{"formula": "Tl4Au6S5", "sg": "P31m", "xc": "r²SCAN+rVV10", "electrons per atom (filled shells, Tl 6s)": 1.9, "band centre from the valence band top (filled shells, Tl 6s) [eV]": -4.57, "electrons per atom (filled shells, Tl 6p)": 1.1, "electrons per atom (filled shells, Au 5d)": 9.5, "band centre from the valence band top (filled shells, Au 5d) [eV]": -3.56, "electrons per atom (filled shells, S 3p)": 4.6}
{"formula": "AgGaCr2O8·2H2O", "sg": "P-1, no. 2", "xc": "DFT (r2SCAN)", "electrons per atom (filled shells, Ag 4d)": 9.8, "band centre from the valence band top (filled shells, Ag 4d) [eV]": -1.36, "electrons per atom (filled shells, Ga 4s)": 0.5, "band centre from the valence band top (filled shells, Ga 4s) [eV]": -7.88, "electrons per atom (filled shells, Ga 4p)": 0.7, "band centre from the valence band top (filled shells, Ga 4p) [eV]": -5.70}